regular Zr–O bond near the interface between amorphous Al2O3 and amorphous ZrO2 on top of it (1.3 Å into the amorphous ZrO2 from interface 1, total charge 0, reaction: Zr-O + H2 → Zr-H + H-O) was studied in HISS (remark: one path at one site in one model; an end point may not be fully relaxed; more than one step, with one saddle converged; the path dips below its end; not checked against measurements), where its reverse energy barrier equals 0.96 eV. The H_{i}-Si_{N} associate in β-Si3N4 (on the N site with 3 Si neighbours at a mean 1.74 Å, net spin 1 μB at charge +1 and 0 μB at charge 0) was studied in r2SCAN (remark: one charge is never the lowest (negative U); such barriers missed their lab check, and real ones can be far lower), where its activation barrier for capture of an electron at charge +1, Marcus model equals 1.87 eV, its classical hole capture barrier at charge 0 from the configuration coordinate diagram equals 0.02 eV and its Marcus barrier height for hole trapping at the defect with charge 0 equals 0.03 eV. Within DD-PBE0 on HSE06 geometries, Os on Mg's site in MgO [Fm-3m] (charge +2, spin 1, about D4h symmetry, nucleus: Os with 6 O at 1.98 to 2.05 Å, part of the defect and with the most spin) (remark: transition-metal guests' couplings missed their lab check; the orbital term is left out, and may be large; the isotropic part lacks core polarization) is found to have a dipolar hyperfine coupling constant T of ¹⁸⁹Os (A∥ = A_iso + 2T) of 44.6 MHz. Ga on Al's site next to Si on Al's site in θ-Al2O3 [C2/m] (charge 0, spin 1/2, on the Al site with 4 O at a mean 1.77 Å and the Al site with 4 O at a mean 1.77 Å, about C1 symmetry, nucleus: O with 2 Al at 1.82 to 1.83 Å and 1 Ga at 1.84 Å, 3.34 Å from the atom with the most spin) was studied in PBEsol on HSE06 geometries (remark: this charge is never the stable one), where its isotropic part of the ¹⁷O hyperfine tensor equals -91.3 MHz, its anisotropic part b of the ¹⁷O hyperfine interaction (A∥ = a_iso + 2b) equals -8.58 MHz, its nuclear quadrupole coupling constant of ¹⁷O equals 3.40 MHz and its site spin magnetisation (Voronoi-cell integration) equals 0.063 electrons. A C atom (in C3H10NSi; bonded to 3 H and Si; one of 3 alike) of reacted SiMe3(NHSiMe3) (split into C3H9Si (on Si) and C3H10NSi (on Si)) on bare Pnma-NiSi(010) (shortest cell edge along b) (coverage 0.44 per nm²) was studied in RPBE ΔSCF on r²SCAN+rVV10 geometries (remark: its lab check passed, but had no case like this; the thin slab distorts; the surface is metastable, as it has a lower form; other products may be lower; a charge-transfer final state, so the main line may lie higher), where its C 1s BE (vs. EF, one-point calibration to experiment) equals 284.39 eV. oxygen-deficient m-ZrO2, S.G. P21/c, 3.12% of the oxygen sublattice vacant without charge compensation (clamped to the polar phase's (111) plane at +2% biaxial strain, in its own lowest orientation, Zr32O62 cell) was studied in HSE06 on r²SCAN+rVV10 geometries (remark: not checked against measurements), where its highest occupied level relative to that of the polar Pca2_1 film, aligned at the anions equals 0.48 eV and its CBM relative to the polar Pca21 film's CBM, anion-aligned equals 0.00 eV. The reaction AsH3(g) + Cl* → AsH2* + HCl(g) (exchange with a surface group; the molecule's H atom bonds to the surface group's Cl atom, and the rest of the molecule stays on the surface) at a surface Ga atom on (110)-oriented GaP surface, otherwise free of adsorbates (a neighbouring P bears H, 1.25 nm² cell) was studied in r²SCAN+rVV10 (remark: not checked against measurements), where its initial-state adsorption energy ΔE_ads (negative if energetically favourable) equals -0.97 eV, its ΔE_rxn (separated reactants → separated products) equals 0.83 eV, its reaction energy ΔE from non-interacting reactants to adsorbed products, desorption not included equals 0.38 eV and its energy cost of releasing the product molecule from the surface into the gas phase equals 0.45 eV. the aqueous cleavage of the Hf-O bond of Hf(OSiH3)2(OH)-OSiH3 (a cluster model of a silicate of Hf) by F⁻ (3 further explicit waters, etchant at 1 mol/L, a path on which the metal first binds the new group) was studied in LC-ωPBE-D3(BJ)/SMD//B3LYP-D4 (remark: this method missed its lab check; includes the metal's uptake of water; the metal may hold too few waters; forms with a further bridge, which can be much lower, were left out), where its complexation free energy at 25 °C (reactant complex minus separated reactants) equals -33.6 kJ mol⁻¹, its free energy of the Hf–F bond-forming transition state TS1 relative to the isolated reactants at 25 °C equals 8.1 kJ mol⁻¹, its relative Gibbs energy of intermediate 1 (bond intact, new group other than H2O on the metal center, 25 °C, separated reactants = 0) equals -66.9 kJ mol⁻¹, its TS2 free energy vs. free reactants (2 H transfers, 25 °C) equals -29.1 kJ mol⁻¹, its G(INT2) − G(separated reactants) at 25 °C (bond intact, new non-aqua ligand on the metal) equals -36.9 kJ mol⁻¹ and its free energy of the third transition state (Hf-O bond breaking) with respect to the isolated reactants at 25 °C equals -4.6 kJ mol⁻¹. Within CCSD(T)//ωB97X-D3(BJ), the gas-phase dissociation CoCp(C2H4) → CoCp + C2H4 (remark: not checked against measurements; spin-contaminated) is found to have a bond dissociation energy (BDE) at 0 K of 1.83 eV. splitting of chemisorbed HCl into chlorine and hydrogen adatoms on Mo(321) pre-covered by chlorine at 7.2 atoms/nm² (1.11 nm² cell) was studied in harmonic transition-state theory on rev-vdW-DF2 (remark: this method missed its lab check on clean surfaces' barriers; the saddle has no imaginary mode on a rigid slab; the saddle is mainly another motion than the bond's breaking), where its log10 of the forward rate constant in s⁻¹ at 200 °C equals 12.3, its log10 of the forward rate constant in s⁻¹ at 300 °C equals 12.2, its log10 of the forward rate constant in s⁻¹ at 400 °C equals 12.1 and its log10 kb (s⁻¹ per site, unit coverages) at 300 °C equals -3.8. gaseous ZrCl4(NCMe) (name: (acetonitrile)tetrachlorozirconium) was studied in B2GP-PLYP-D3(BJ)//ωB97X-D3(BJ) (remark: not checked against measurements; the ion may have a lower form), where its AEA with rearrangement upon electron attachment equals 1.34 eV. The In_{Hf}-C_{O} associate in monoclinic HfO2 [P21/c] (in its lowest form at each charge) was studied in HSE06 (remark: the pair may not be bound; its two charges lie on unlike sites or axes; not checked against measurements), where its trap level Et − Ev (0/-3) equals 3.28 eV, its pressure coefficient of ε(0/-3) − EV equals 15 meV/GPa and its pressure coefficient of the depth of the (0/-3) charge transition level below the conduction band edge equals -15 meV/GPa.